[DFT-r2SCAN] cubic titanium(III) nitride (space group #225), free-standing (100) nanofilm (thickness 1.06 nm), 5 atomic layers, with 5.6 N atoms/nm² adsorbed in an ordered layer on the top face (remark: the adsorbed layer is unstable against desorbing as molecules): optimized spacing between layers 1 and 2, counted from the top surface = 2.113 angstrom, optimized spacing between layers 2 and 3, counted from the top surface = 2.125 angstrom, optimized spacing between layers 3 and 4, counted from the top surface = 2.113 angstrom
[DFT-r2SCAN] cubic hafnium(III) nitride (space group #225), free-standing (111) nanofilm (thickness 0.65 nm), 5 atomic layers, both faces Hf-terminated (remark: magnetic here, unlike the bulk, perhaps spuriously): optimized spacing between layers 1 and 2, counted from the top surface = 1.336 angstrom, optimized spacing between layers 2 and 3, counted from the top surface = 1.274 angstrom, optimized spacing between layers 3 and 4, counted from the top surface = 1.274 angstrom
[DFT-r2SCAN] cubic tantalum(III) nitride (space group #225), free-standing (100) nanofilm (thickness 1.1 nm), 5 atomic layers: optimized spacing between layers 1 and 2, counted from the top surface = 2.225 angstrom, optimized spacing between layers 2 and 3, counted from the top surface = 2.221 angstrom, optimized spacing between layers 3 and 4, counted from the top surface = 2.190 angstrom